Simulation summary

Crystal & Case & Functional & Remark & Result \\
\hline
AlH(CH$_3$)$_2$ on Al$_3$Ta(110) with Al termination and an I precoverage of 5.7 per nm² & periodic surface cell of 1.4 square nanometres & RPBE//rev-vdW-DF2 & the same calculation in rev-vdW-DF2 missed its lab check on clean surfaces; an adsorbed state may be short-lived & surface binding energy of the adsorbate, E$_b$ (negative if bound) -0.45 eV \\
O3 adsorbed on Rh(211) precovered with 1.7 acac per nm² & 1.78 nm² cell, acac: acetylacetonate & rev-vdW-DF2 & this method missed its lab check on clean surfaces; an adsorbed state may be short-lived; only a state on top of the layer, and a chemisorbed one may have been missed; it may split as it lands & surface binding energy of the adsorbate, E$_b$ (negative if bound) -0.58 eV \\
H2 adsorbed on Si-terminated IrSi(011) (axes b < a < c) precovered with 12.7 H per nm² & 1.57 nm² cell & rev-vdW-DF2 & this method missed its lab check on clean surfaces & surface binding energy of the adsorbate, E$_b$ (negative if bound) -0.07 eV; adsorption energy penalty vs. the clean surface (positive = weaker binding) -0.01 eV \\
MgCp2 adsorbed on hydroxylated monoclinic HfO2(001), with 7.6 bridging OH per nm² & molecularly adsorbed at 0.95 per nm² & RPBE-D3//r2SCAN+rVV10 & not checked against measurements; partly dissociated, with a bond stretched by over 18% & adsorption energy, negative when adsorption is favourable -1.03 eV \\
Ta(NtBu)(NEt2)3 adsorbed on bare Al(111) & molecularly adsorbed at 0.69 per nm² & r2SCAN+rVV10 & this method missed its lab check; partly dissociated, with a bond stretched by over 18% & adsorption energy, negative when adsorption is favourable -1.10 eV \\
AlH(CH3)2 adsorbed on Al-terminated RuAl(100) precovered with 1.9 chd per nm² & 1.61 nm² cell, chd: 1,3-cyclohexadiene & r2SCAN+rVV10//rev-vdW-DF2 & the same calculation in rev-vdW-DF2 missed its lab check on clean surfaces & surface binding energy of the adsorbate, E$_b$ (negative if bound) -2.33 eV \\
MoF$_6$ adsorbed on the clean GaN(10$\bar{1}$0) surface & molecularly adsorbed at 1.01 per nm² & RPBE-D3//r2SCAN+rVV10 & not checked against measurements & adsorption energy, negative when adsorption is favourable -2.11 eV \\
chd adsorbed on Mo(110) precovered with 1.7 PhEt per nm² & 1.75 nm² cell, PhEt: ethylbenzene, chd: 1,3-cyclohexadiene & rev-vdW-DF2 & this method missed its lab check on clean surfaces; the search may have missed a lower arrangement of the layer & surface binding energy of the adsorbate, E$_b$ (negative if bound) -2.24 eV \\
SiMe3(NMe2) adsorbed on α-cristobalite SiO2(101) with 4.9 OCH3 per nm² & molecularly adsorbed at 0.61 per nm² & RPBE-D3//r2SCAN+rVV10 & not checked against measurements; at best metastable, as a reacted form is lower in r2SCAN+rVV10 & adsorption energy, negative when adsorption is favourable -0.44 eV \\
Ru(acac)2(CO)2 adsorbed on Ru(10-15) precovered with 5.9 O per nm² & 1.69 nm² cell, acac: acetylacetonate & optB88-vdW//rev-vdW-DF2 & the same calculation in rev-vdW-DF2 missed its lab check on clean surfaces; the layer rearranges into a higher form than its reference, and a lower one may exist; the search may have missed a lower arrangement of the layer & surface binding energy of the adsorbate, E$_b$ (negative if bound) -2.15 eV \\
IrCp(CO)2 adsorbed on Ir(211) precovered with 7.7 NH per nm² & periodic surface cell of 1.82 square nanometres & rev-vdW-DF2 & this method missed its lab check on clean surfaces & surface binding energy of the adsorbate, E$_b$ (negative if bound) -2.80 eV \\
HCOOH adsorbed on hydroxylated bixbyite In2O3(111), with 3.4 bridging OH per nm² & coverage 0.56 per nm², intact & ωB97M-V//r2SCAN+rVV10 & not checked against measurements; at best metastable, as a reacted form is lower in r2SCAN+rVV10 & adsorption energy, negative when adsorption is favourable -1.24 eV \\